Calculated properties

Crystal, Space group, Case, Functional, Remark, Highest phonon wavenumber at q = 0 (without LO–TO splitting) [1/cm]
monoclinic YScC, P2/m, "uniaxial strain ∥ [010]: +2.4%, transverse dimensions constant", DFT-PBEsol, without LO-TO splitting, 526
orthorhombic W2NiB2, Immm, -, DFT-PBEsol, without LO-TO splitting, 651